ReW2O9 (P-3m1) / PBEsol / D(E) averaged from about 0.4 eV below to about 0.4 eV above EF: 0.135 states/eV per atom / energy of mixing ΔE_mix (reference states: ReO3 and WO3, both in space group Pm-3m): -3.208 meV per atom
CoAgAl2 (P4/mmm), (110) surface, 6.0 Å film / LDA (remark: doubtful) / work function Φ: 4.77 eV
Pt2Al9 (P2_1/c), (001)-oriented surface, 8.8 Å film / PET-OMat-S (machine-learned potential) / surface formation energy: 1.19 J m⁻²
PbSn4Se5 (I4/mmm), (110)-oriented surface, 12.0 Å film / PBEsol / computed E_gap: 0.39 eV
In2Ga2Te2SeS, 2D sheet / r²SCAN / formation energy: -0.55 eV/atom
silver(III) oxide (Fdd2), neutral oxygen-site vacancy (3-fold site), 30-atom cell / PBEsol / computed electronic gap between occupied and empty levels: 0.000 eV
Ag2CO3 (P21/m), (001) surface, 9.8 Å film / PBEsol / computed minimum direct band gap: 1.296 eV
WMoSe4 (C2/m), 2D sheet, 2 layers / LDA / IP: 5.29 eV
Ba2F2BrCl (P4mm), O substituting for Cl, 1 in 4 / PBEsol / a: 4.330 Å / unit cell dimension c: 7.499 Å / doped-site bond distance d_avg, averaged over the 9 nearest neighbours: 3.072 Å / volumetric strain based on volume per atom: -0.767 %
Al5BP6 (Cm), neutral aluminum interstitial, 36-atom cell, from the pure elements / LDA (remark: doubtful: it includes the strain energy of another functional's geometry) / ΔEf: 1.20 eV
CuPt-ordered InGaAs2, tin dopant on a gallium site, under +0.8% of biaxial strain in the (0001) plane ({111} on the underlying cubic axes), 1 in 7 / PBEsol / computed electronic gap between occupied and empty levels: 0.000 eV
alumina (R3m), (11-20)-oriented surface, 7.5 Å film / r²SCAN / CBM depth below vacuum: 2.96 eV; vs experimental value: Al2O3 (phase not stated): electron affinity 1.92 eV
willemite-II silicon nitride, oxygen dopant on a nitrogen site, 1 in 16 / r2SCAN+D4 (remark: doubtful: it includes the strain energy of another functional's geometry) / energy of substitution: 1.33 eV
Ta3NbS8 (Pmm2), neutral nitrogen at an interstitial site, 24-atom cell / optB88-vdW (remark: doubtful) / D(E) averaged from about 0.4 eV below to about 0.4 eV above EF: 0.430 states/eV per atom
NbSiC2 (P6_3mc), scandium dopant on a niobium site, 1 in 8 / rVV10 / D(E) averaged from about 0.4 eV below to about 0.4 eV above EF: 0.365 states/eV per atom
In4Ga2Se3S3 (Cm) / PBE+D3(BJ) / directional harmonic mean hole mass ⟨1/mh*⟩⁻¹: 0.368 mₑ
ZrTi3Si8 (C222), neutral titanium-site vacancy (site 1 of 2), 24-atom cell, from the pure elements / PET-OMat-S (machine-learned potential) / ΔEf: 3.87 eV
tin disulfide (I-42d), (110)-oriented surface, 9.5 Å film / HSEsol / CBM depth below vacuum: 4.63 eV; vs experimental value: SnS2 (P-3m1): electron affinity 4.16 eV (single crystal, 300 K, slight surface contamination, possible band bending, XPS and IPES)
Li4AgCuSb2 (R3m), (11-20)-oriented surface, 6.9 Å film / PBE / CBM depth below vacuum: 3.56 eV
D03 trimanganese silicide, neutral manganese-site vacancy (next to 4 Mn and 4 Si), 32-atom cell / r²SCAN (remark: doubtful: the cells may be in different spin or electronic states, so their differences needn't come from the stated change) / D(E) averaged from about 0.4 eV below to about 0.4 eV above EF: 0.822 states/eV per atom / degree of spin polarisation around EF: -13.56 % / total magnetic moment per cell: 33.09 μB / maximum atom-resolved spin moment: 2.881 μB
K2S (Fm-3m), neutral Li interstitial, 24-atom cell, K-rich / MACE-MPA-0 (machine-learned potential) / ΔEf: 0.65 eV
Bi2Sb2SeTe5 (Cm), sheet, 2 layers / optB86b-vdW (remark: doubtful) / IP: 4.99 eV
CrCdSTe (P3m1), (11-20) surface, 7.6 Å film / PBEsol / surface formation energy: 0.35 J m⁻²
V2MnCo (P4/mmm), (110)-oriented surface, 6.1 Å film / PBEsol / net spin moment: 0.06 μB/atom
KRbSn2O3 (R-3m) / PBEsol (remark: doubtful: the cell and its end members may not have kept one structure) / energy of mixing ΔE_mix (reference states: Rb2Sn2O3 and K2Sn2O3, both in space group R-3m): 4.029 meV per atom
Cu4Al3 (R-3m) / r²SCAN / D(E) averaged from about 0.2 eV below to about 0.2 eV above EF: 0.296 states/eV per atom
PbSi3C4 (Pmm2), neutral copper at an interstitial site, 32-atom cell / PBEsol / computed largest energy gap near the Fermi level: 0.904 eV / computed electronic gap between occupied and empty levels: 0.000 eV
platinum dibismuthide (I4/mmm), (100)-oriented surface, 5.1 Å film / PET-MAD-S 1.6 (machine-learned potential) / surface formation energy: 0.61 J m⁻²
GeSi3 (Pmm2), neutral Si-on-Ge antisite, under +1% of biaxial strain in the (100) plane ({110} on the underlying cubic axes), 32-atom cell, Si-rich / rev-vdW-DF2 (remark: doubtful: it includes the strain energy of another functional's geometry) / ΔEf: 0.00 eV
CuPt-type InAlP2, (11-20)-oriented surface, 6.0 Å film / PBEsol / surface formation energy: 0.85 J m⁻²
Hf3TiC4 (P-1), zirconium dopant on a hafnium site (site 2 of 2), 1 in 12 / PBEsol / a: 3.214 Å / cell length b: 5.557 Å / unit cell dimension c: 5.561 Å / doped-site bond distance d_avg, averaged over the 6 nearest neighbours: 2.302 Å / volumetric strain based on volume per atom: 0.267 %
In3GaO6 (R3), Sc substituting for In (site 1 of 3), 1 in 12 / PBEsol / a: 5.382 Å / unit cell dimension c: 14.21 Å / doped-site bond distance d_avg, averaged over the 6 nearest neighbours: 2.139 Å / volumetric strain based on volume per atom: -0.507 %